Within r2SCAN+rVV10//rev-vdW-DF2, the reaction Al(acac)(CH3)2* → Al(CH3)2* + acac* on Ru(10-15) (acac: acetylacetonate) (remark: this method puts whole depositions too far uphill) is found to have a reaction energy (each species adsorbed separately) of -0.26 eV.